Computed values

| Crystal | Space group | System | Functional | Remark | Result |
|---|---|---|---|---|---|
| indium gallium oxide (amorphous, 2 In per 1 Ga) | - | In atom (bonded to 6 O; 3.63 Å from the defect) at interstitial H (charge -1; as H on metal; nearest metals In at 1.9 Å, In at 1.9 Å, Ga at 2.6 Å, In at 3.2 Å and Ga at 3.3 Å) | LAK on r2SCAN geometries | such values missed their lab check, which had only other elements; a learned potential made the glass; usually not the lowest form at this charge; includes a lasting rearrangement of the glass | quadrupole coupling C_Q of ¹¹⁵In 90 MHz |
| MgZn7Se8 | F-43m | B on Zn's site, an ordered alloy, on the 24g site with 4 Se neighbours at a mean 2.46 Å, with the pure elements as reservoirs | HSE06 | not checked against measurements | formation energy with Fermi level in mid gap 2.54 eV; most stable charge with Fermi level in mid gap 1 e; formation energy with Fermi level at valence band top (charge +1) 1.29 eV |
| Ir interstitial in a-CaMgSi₂O₆ | - | charge state +2, E_F at midgap, averaged over the lowest-energy site of each cell | r2SCAN+rVV10 on r2SCAN geometries | not checked against measurements; a learned potential made the glass | solution energy (against bulk Ir) 4.23 eV; solution energy (against a free Ir atom) -3.34 eV |
| low quartz (O₂Si) | - | As_Si-Zr_Si pair, net spin moment: 0 μB for charge +1, 1 μB for charge 0 | HISS | one charge is never the lowest (negative U); one vibration describes it poorly; such values missed their lab check | Huang Rhys factor (charge +1, from the geometry of charge 0) 130; effective phonon energy (charge +1, along the +1/0 configuration coordinate) 24 meV; Huang Rhys factor (charge 0, from the geometry of charge +1) 100; effective phonon energy (charge 0, along the +1/0 configuration coordinate) 27 meV; emission width at 0 K (hole capture at charge 0) 0.68 eV |
| gaseous Cu(nacnac)(N2) | - | name: (N,N'-dimethyl-2,4-pentanediiminato)(dinitrogen)copper | ωB97X-D3(BJ) | - | zero-point energy 5.516 eV |
| amorphous In-Ga oxide (In:Ga = 1:2) | - | O atom (bonded to 1 In and 2 Ga; 3.50 Å from the defect) at interstitial H (charge +1; as a hydroxyl; nearest metals Ga at 2.5 Å, In at 2.9 Å, In at 2.9 Å, Ga at 3.0 Å and Ga at 3.2 Å) | HSE06 on r2SCAN geometries | such values missed their lab check; a learned potential made the glass; the structure isn't a minimum in HSE06 | quadrupole coupling C_Q of ¹⁷O 5.05 MHz |
| tetragonal Al₃Nb | I4/mmm | D0₂₂, isotropic in-plane tension of (110), free to relax along the normal | RPBE | not checked against measurements; in r2SCAN an instability sets in before the peak | ideal biaxial strength (first peak of the true stress) 21.9 GPa; engineering biaxial strain at the peak stress 18 % |
| bond scission of adsorbed NH₂NH that gives NH₂N* and H* on iridium (100) | - | - | harmonic transition-state theory on rev-vdW-DF2 | this method missed its lab check on barriers | log10 of the forward rate constant in s⁻¹ (200 °C) 4.7; log10 of the forward rate constant in s⁻¹ (300 °C) 6.4; log10 of the forward rate constant in s⁻¹ (400 °C) 7.7; log10 of the backward rate constant in s⁻¹ (300 °C, per site at unit coverages) 2.7 |
| loss of one H atom from adsorbed CH₂CHCH₂ to the surface, forming CH₂CHCH* and H*, on Al-terminated Ni₂Al₃(101̄1) | - | - | rev-vdW-DF2 | not checked against measurements | reaction energy (each species adsorbed separately) 0.15 eV |
| rutile SnO2 | P42/mnm | In on Sn's site next to interstitial H, charge +1, spin 1/2, about C1 symmetry, nucleus: In with 6 O at 2.06 to 2.31 Å, part of the defect, 2.3 Å from the atom with the most spin | DD-PBE0 on HSE06 geometries | - | quadrupole coupling eQVzz/h of ¹¹⁵In 220 MHz; net spin on the atom (in its Voronoi cell) -0.004 electrons |
| monoclinic HfO2 | P21/c | C on O's site next to Ta on Hf's site, charge +2, spin 1/2, on the O site with 3 Hf at a mean 2.08 Å, about C1 symmetry, nucleus: O with 1 C at 1.44 Å, 1 Ta at 2.19 Å and 2 Hf at 2.22 to 2.23 Å, 1.44 Å from the atom with the most spin | HSE06 | - | net p spin on the atom (in its PAW sphere) 0.045 electrons |
| NH₃-assisted hydrolysis of the Si–N bond in the silicon nitride cluster model Si(OH)₃-NHSi(OH)₃ in aqueous solution | - | 3 extra explicit H2O, [etchant] = 1 M, associative pathway | ωB97M-V/SMD//B3LYP-D4 | this method missed its lab check | Gibbs energy of the reactant complex relative to the separated reactants (25 °C) 12.8 kJ/mol; Gibbs energy of the first transition state relative to the separated reactants (Si-O forms and H transfer, 25 °C) 54.7 kJ/mol; Gibbs energy of the first intermediate relative to the separated reactants (adduct, 25 °C) 41.1 kJ/mol; Gibbs energy of the second transition state relative to the separated reactants (H transfer, 25 °C) 59.9 kJ/mol; Gibbs energy of the second intermediate relative to the separated reactants (adduct, 25 °C) 23.5 kJ/mol; Gibbs energy of the third transition state relative to the separated reactants (Si-N breaks, 25 °C) 26.1 kJ/mol |
| indium gallium oxide (amorphous, 1 In per 1 Ga) | - | O atom (neighbours In at 2.04 Å (which has 5 O), In at 2.10 Å (6 O), In at 2.11 Å (6 O)), melt-quench model no. 5, without defects, 1 eV smearing, energy calibration from the experimental ZnO peak position | r2SCAN with a full core hole | not checked against measurements; a learned potential made the glass | peak cross-section of the O K-edge absorption (1st of 3 peaks) 0.81 Mb; peak cross-section of the O K-edge absorption (2nd of 3 peaks) 1.09 Mb; peak cross-section of the O K-edge absorption (3rd of 3 peaks) 0.33 Mb |
| wet hydrolysis step breaking the Si–C bond of SiF₃–CH₂Cl, a low-k film cluster model with or without prior plasma exposure | - | microsolvated by 3 additional waters, in pure water, associative channel | PBE0-D3(BJ)/SMD//B3LYP-D4 | this method missed its lab check; in ωB97M-V/SMD it lies below a neighboring minimum, so is no barrier from that side | Gibbs energy of the second transition state relative to the separated reactants (H transfer, 25 °C) 11.8 kJ/mol |
| tetragonal MoSi₂ | I4/mmm | Clᵢ, lowest-energy site, Cl coordinated by 2 Mo and 6 Si, relative to gas-phase Cl₂ | r²SCAN | not checked against measurements | solution energy (without zero-point energy) 8.25 eV; solution energy (with zero-point energy) 8.30 eV |
| homogeneous gas reaction in which WH₃(O)Cl and SiH₄ swap ligands to yield WH₄(O) and SiH₃Cl | - | - | CCSD(T)//ωB97X-D3(BJ) | not checked against measurements | reaction enthalpy at 298 K 113.1 kJ/mol |
| intermediate of the gas-phase protolysis Pt(MeCp)(CH3)3 + HBr → Pt(MeCp)(CH3)2Br + CH4 | - | spin multiplicity 1, reacting bonds limited to the existing Pt-C and the new H-C | PBE0-D3(BJ)//ωB97X-D3(BJ) | not checked against measurements | enthalpy at 298 K relative to the separated reactants 80.3 kJ/mol |
| hexagonal MoP | P6̄m2 | unsupported 1.13-nm-thick nanosheet with (112̄0) faces, made, thickness: 7 atomic layers, top-side adsorbate: ordered O at 5.6 atoms/nm², temperature: 300 K, transport direction: [0001] | RPBE on rescaled r2SCAN geometries | not checked against measurements; functionals differ widely on its moments | ballistic conductance per width 6.01 G₀/nm; ballistic conductance per cross-sectional area 0.409 ×10¹⁵ S/m²; ratio to the bulk's ballistic conductance per area 0.555; ratio to the bulk's conductivity (at the same constant relaxation time) 0.310 |
| 2H-WSe₂ (P63/mmc) substitutionally doped with hafnium to 6.7×10²⁰ cm⁻³ (4.17% of the tungsten sites) | - | layered bulk, neutral dopants in a periodic supercell, undoped r2SCAN+rVV10 lattice parameters, without SOC | r2SCAN on r2SCAN+rVV10 geometries | the same calculation in HSE06 missed its lab check | optical effective mass along c (undoped host with as many holes in rigid bands) 1.29 m_e; optical effective mass perpendicular to c (undoped host with as many holes in rigid bands) 0.747 m_e |
| amorphous In-Zn oxide (In:Zn = 1:2) | - | In atom (bonded to 6 O at 2.16 to 2.27 Å), defect-free, quenched sample 3 | r²SCAN | such values missed their lab check, which had only other elements; a learned potential made the glass | quadrupole coupling C_Q of ¹¹⁵In 101 MHz; field-gradient asymmetry η 0.84 |
| sphalerite-type AlN with Ga and Gd occupying 4.17% and 4.17% of the cation sublattice, respectively | - | zero pressure, one Al₄₄Ga₂Gd₂N₄₈ SQS | PBEsol | not checked against measurements | energy relative to the wurtzite phase 45.7 meV per formula unit |
| polar orthorhombic (Pca21) ZrO2 with Eu on 6.25% of the cation sites and compensating vacancies on 1.56% of the O sites | - | stress-free, one quasi-random Zr30Eu2O63 cell, single domain, axis 1 the long one and 3 along the polarization as counted from fluorite | r2SCAN+rVV10 | not checked against measurements | piezoelectric constant e33 -1.20 C/m²; piezoelectric constant e31 -0.61 C/m²; piezoelectric constant e32 -1.68 C/m²; piezoelectric constant e15 -0.02 C/m²; piezoelectric constant e24 0.86 C/m² |
| InP | - | Cd_In-Vac_P pair, lowest-energy structure taken separately for each charge | HSE06 | - | change in formation energy at a hydrostatic volume change of -1.5% (charge +2, Fermi level at the valence band top) 152 meV; change in formation energy at a hydrostatic volume change of +1.5% (charge +2, Fermi level at the valence band top) -155 meV; change in formation energy at -2% biaxial strain in the (001) plane in the most favourable orientation (charge +2, Fermi level at the valence band top) 300 meV; change in formation energy at +2% biaxial strain in the (001) plane in the most favourable orientation (charge +2, Fermi level at the valence band top) 30 meV; change in formation energy at -1% strain under uniaxial stress along [110] in the most favourable orientation (charge +2, Fermi level at the valence band top) 136 meV; change in formation energy at +1% strain under uniaxial stress along [110] in the most favourable orientation (charge +2, Fermi level at the valence band top) 4 meV |
| the aqueous oxidation of the Si-Si bond of Si(SiH3)3-SiH3 (a cluster model of silicon) by peracetic acid with HF | - | 3 further explicit waters, etchant at 1 mol/L, its parts already together, multistep oxidation | LC-ωPBE-D3(BJ)/SMD//B3LYP-D4 | this method missed its lab check | Gibbs energy barrier at 25 °C (largest rise from the reactants or any minimum reached first) 127.0 kJ/mol; log10 of the Eyring rate per bond in s⁻¹ (25 °C, 1 mol/L of preassociated etchant) -9.5 |
| single Al adatom on Al(111) with 25% of the surface-layer atoms replaced by Pb | - | - | PBEsol | not checked against measurements; the adatom is metastable, as it's lower once it enters or rearranges the surface; the added element's arrangement is assumed | hopping diffusion barrier in the easiest direction 0.606 eV; barrier for exchange with a surface atom 0.575 eV |
| the reaction SiH3CH3* → CH3* + SiH3* on Si-terminated NbSi2(10-12) precovered with 16.9 Nb per nm² | - | 1.53 nm² cell | r2SCAN+rVV10//rev-vdW-DF2 | the same calculation in rev-vdW-DF2 missed its lab check on clean surfaces' barriers; the surface itself rearranges; the layer rearranges into a lower form than its reference; the layer is metastable; only an estimate, as no saddle converged | energy of the transition state relative to the gas-phase reactant -2.16 eV |
| substitutionally doped 2H-WSe₂ (P63/mmc, Br on Se, site fraction 6.25%, N_Br = 2.0×10²¹ cm⁻³) | - | layered crystal in bulk form, ordered neutral dopants, lattice vectors from the r2SCAN+rVV10-relaxed undoped crystal | r2SCAN on r2SCAN+rVV10 geometries | not checked against measurements | change from spin-orbit coupling in the Fermi level's depth in the band (undoped host with as many electrons in rigid bands) -0.016 eV |
| freestanding ZrO₂ membrane with (011) faces and 12 cation layers, derived from the centrosymmetric Pbcn polymorph | - | indices based on a 5.0 × 5.6 × 5.2 Å unit cell, bare surfaces | r2SCAN+rVV10 | not checked against measurements; the Pbcn crystal isn't quite a minimum; it may have no barrier to the lower form; only metastable | surface energy (mean of both faces) 1.9 J/m2; energy relative to the bulk monoclinic (P21/c) phase 529.0 meV per cation; energy above the lowest structure found for this film 54 meV per cation |
| h-BN | P6₃/mmc | Be_B-Vac_B pair, at the measured lattice, charge -1, spin 1/2, about C1 symmetry, nucleus: N with 1 B at 1.44 Å, 1 N at 1.59 Å and 1 Be at 1.75 Å, 2.66 Å from the atom with the most spin | r2SCAN on HSE06 geometries | - | quadrupole coupling eQVzz/h of ¹⁴N 6.97 MHz; net spin on the atom (in its Voronoi cell) 0.042 electrons |
| polar orthorhombic (Pca21) ZrO2 with Ti on 12.5% of the cation sites | - | (001) film at +2% biaxial strain, one quasi-random Zr28Ti4O64 cell, uniform polarization reversal through the tetragonal structure | r2SCAN+rVV10 | not checked against measurements; the tetragonal structure is distorted; the reversed state isn't stable | barrier to reach the tetragonal phase 0.8 meV per formula unit |
| [Cu(C₆H₄O₂)₂]²⁻/[Cu(C₆H₄O₂)₂]³⁻ redox couple in water | - | ligand, in any protonation state: catecholate | r2SCAN-D4/SMD//B3LYP-D4 with no outer waters and a literature proton hydration energy | the same calculation in ωB97M-V/SMD missed its lab check; the method's mean absolute error on like measurements is 0.26 V | standard reduction potential vs SHE -1.61 V |
| AlCl₃* dissociation into AlCl₂* and Cl* on Al-terminated Al₃Ta(110) with 7.2 preadsorbed Br atoms per nm² | - | 1.4 nm² surface supercell | harmonic transition-state theory on r2SCAN+rVV10//rev-vdW-DF2 | the same calculation in rev-vdW-DF2 missed its lab check on clean surfaces' barriers; the layer has a lower arrangement that the search missed; the surface itself rearranges; may include a further rebuilding of the surface; any barrier to entering the layer is left out; may be too fast, as any rise to the separated fragments isn't counted | log10 of the reaction probability per collision from the gas (300 °C, if the layer doesn't block it) -2.0 |